{"formula": "Cd4MgS4Se", "sg": "R3m", "case": "+1.6% biaxial strain in the (11-20) plane", "xc": "r²SCAN", "lowest optical phonon frequency at Γ (imaginary shown as negative) [1/cm]": 28.88}